Calculated properties

- ReWS3Se in P3m1: r2SCAN+D3(BJ) formation energy -0.6 eV/atom
- RhPSe in P213: LDA lowest optical phonon at the zone centre (negative if imaginary) 144.2 cm⁻¹